Computed values

When triclinic C16H17ClN4OS in P-1, triclinic is calculated with r2SCAN+rVV10, the dNN(H–N) is 1.01 Å, the dNN(C–H) is 1.08 Å, the dNN(C–N) is 1.16 Å, the dNN(C–O) is 1.22 Å, the dNN(C–C) is 1.39 Å and the dNN(C–S) is 1.73 Å.